Computed values

We ran rev-vdW-DF2 on the band of the C-O stretch of CO bonded to Ru (the higher in wavenumber of 2 such; one mode per cell) at the reacting site before the step O-Ru(C5H5)(CO)2* + H2O → O-Ru(OH)(CO)2* + CpH (earlier: RuCpEt(CO)2 binds at O-H and loses Et as C2H6) on α-cristobalite SiO2(101) with a single-silanol density of 4.9 nm⁻² (lateral cell size 1.6 nm²) (remark: not checked against measurements) and found that its per-cell infrared absorption intensity for light polarized normal to the surface is 0.3 km/mol.